Simulation summary

DFT-HSE06 run on W3RuN4 [P-3m1] finished: calculated energy gap = 0.00 eV
DFT-r2SCAN run on Sn2Pb3Se2Te3 [R3m], -2.4% uniaxial strain along [1-100], other dimensions held finished: calculated energy gap = 0.20 eV
rMS-RPBEl run on CaYB2O6 [R-3] finished: volume per atom = 12.9 A^3/atom
DFT-PBEsol run on Ta6CN5 [R32] finished: B0 = 351 GPa